Computed values

formula	functional	relative total energy (I4/m phase taken as zero) [meV atom⁻¹]
tetragonal perovskite PbTiO3	DFT (r2SCAN)	-5.24